Calculated properties

When gaseous ZnMe2(PH3) (name: dimethyl(phosphine)zinc) is calculated with CCSD(T)//ωB97X-D3(BJ) (remark: not checked against measurements), the vertical ionization energy is 9.03 eV and the adiabatic ionization energy is 8.04 eV.
We ran PBE0-D3(BJ)//ωB97X-D3(BJ) on gaseous BMe2(OiPr) (name: isopropoxydimethylborane) (remark: not checked against measurements) and found that its vertical ionization energy is 9.87 eV and its adiabatic ionization energy is 9.17 eV.